DFT results

crystal; symmetry; system; functional; result
Co5Ga3; Cmmm; -; DFT-PBEsol; "average DOS within approximately ±0.4 eV of the Fermi level 0.979 states/eV per atom; spin polarisation near the Fermi level -40.44 %; largest local magnetic moment (spin contribution) 1.650 μ_B"
InGa4Bi; F-43m; Tl-on-Ga substitution, 25% Tl-doped; rev-vdW-DF2; average DOS within approximately ±0.4 eV of the Fermi level 0.477 states/eV per atom